First-principles data

crystal; space group; system; functional; remark; result
Cs2GeF2Cl4; I4/mmm; -; DD-RSH-CAM; -; calculated band gap Eg 7.16 eV
chalcopyrite ZnGeSb2; I-42d, tetragonal; ε_biax = +3% in the (001) plane; LDA; -; calculated band gap Eg 0.00 eV
ordered In0.5Al0.5P; C2/m, monoclinic; -; HSE06; -; density of states N(E) averaged over approximately EF ± 0.4 eV 0.332 states/eV per atom
Na2CdSnSe3S; P1; -; MACE-MPA-0 (machine-learned potential); -; "G_VRH 7.81 GPa; VRH-averaged elastic modulus E 21.38 GPa; maximum phonon frequency at Γ (simulation cell) 304.6 cm^-1; mixing enthalpy with respect to I-4 Na2CdSnS4 and I-4 Na2CdSnSe4 -0.488 meV/atom; Poisson's ratio νH in the Hill approximation 0.368; longitudinal sound velocity vl (polycrystalline) 3.180 km/s"
Ca2MgAl2Se6; P1; -; PBEsol; doubtful; reciprocal of the direction-averaged inverse hole effective mass 1.497 m_e
ordered MoSe0.5Te1.5; Pm, monoclinic; uniaxial [100] strain of +1.5%; rVV10; -; softest optical mode frequency at q = 0 (negative if unstable) 91.57 cm^-1
gallium oxide; Pbcn, orthorhombic; ε_biax = +2% in the (100) plane; PET-OMat-S+D3(BJ) (machine-learned potential); -; "E(ε) − E(0) 7.137 meV/atom; average in-plane stress (tensile positive) 5.748 GPa"
Pb3Zn2S2Se3; R3m, rhombohedral; -; PBEsol; -; E_form -0.47 eV/atom